Formula & Space group & Method & Result \\
\hline
ordered Al$_{0.75}$In$_{0.25}$Sb & P$\bar{4}$3m & DFT-PBE & arithmetic mean of the Voigt and Reuss shear moduli 26.36 GPa; E$_{VRH}$ 66.47 GPa; E$_{mix}$ (ref. InSb and AlSb, both F$\bar{4}$3m) 9.047 meV atom⁻¹; Poisson's ratio from the Hill-averaged bulk and shear moduli 0.261; Vickers hardness (empirical model) 3.980 GPa; longitudinal wave speed c$_L$ in a polycrystal 4.258 km/s \\
Au9Cd3SnPb2 & R3 & MACE-MPA-0 (machine-learned potential) & arithmetic mean of the Voigt and Reuss shear moduli 10.00 GPa; E$_{VRH}$ 28.54 GPa; max. Γ phonon freq. (computed cell) 132.6 cm-1; Poisson's ratio from the Hill-averaged bulk and shear moduli 0.427; longitudinal wave speed c$_L$ in a polycrystal 2.474 km/s; shear sound speed (polycrystalline) 0.882 km/s \\
ordered Sn$_{0.5}$Si$_2$Ge$_{0.5}$N$_4$ & Pm & PET-OMat-S+D3(BJ) (machine-learned potential) & arithmetic mean of the Voigt and Reuss shear moduli 76.06 GPa; E$_{VRH}$ 200.5 GPa; max. Γ phonon freq. (computed cell) 1061 cm-1; E$_{mix}$ (ref. SnGe$_5$N$_8$ and SnSi$_5$N$_8$, both Pm) -14.29 meV atom⁻¹; Poisson's ratio from the Hill-averaged bulk and shear moduli 0.318; Vickers hardness (empirical model) 11.49 GPa \\
Ta$_2$VN$_3$ & P3 & PET-OMAD-S (machine-learned potential) & arithmetic mean of the Voigt and Reuss shear moduli 172.2 GPa; E$_{VRH}$ 434.0 GPa; C$_{11}$ 494.8 GPa; C$_{12}$ 226.8 GPa; C$_{13}$ 158.9 GPa; C$_{33}$ 640.5 GPa \\